With r²SCAN, we obtain for an H atom (neighbours In at 1.89 Å (which has 5 O), In at 1.92 Å (5 O); nearest O at 2.37 and 2.51 Å) at an O vacancy with one H 3.6 Å away (charge 0; as H on metal; the missing O was bonded to 4 In; the metals nearest to the vacant site are In at 2.0 Å, In at 2.2 Å, In at 2.4 Å, In at 2.5 Å and In at 3.5 Å) in amorphous InZnO_x (In/Zn = 5/1) (remark: not checked against measurements; a learned potential made the glass; it may ionize in a larger cell; this form is never the stable one in HSE06) a ¹H isotropic hyperfine coupling constant of 21 MHz, a smallest-magnitude principal value of the ¹H hyperfine tensor of 20.3 MHz, a ¹H HFCC (intermediate-magnitude principal component) of 20.5 MHz and a ¹H hyperfine coupling tensor principal component (largest in magnitude) of 22.2 MHz.